DFT results

At the LDA level, AlIn3O6 [R3] (+2% biaxial strain in the (10-10) plane) shows a calculated minimum vertical band gap of 1.819 eV.
At the PBEsol level, 2H-SiC [P6_3mc] shows a Voigt–Reuss–Hill shear modulus of 182.8 GPa, an isotropic Young's modulus in the Voigt–Reuss–Hill (VRH) scheme of 430.6 GPa, a second-order elastic constant C11 of 501.1 GPa, a second-order elastic constant C12 of 111.8 GPa and a second-order elastic constant C13 of 58.96 GPa. In experiments on SiC (6H, P63mc), the Young's modulus is 454.54 GPa (298 K, isotropic aggregate average from single-crystal elastic constants). In experiments on SiC (α, P63mc), the shear modulus is 165 GPa.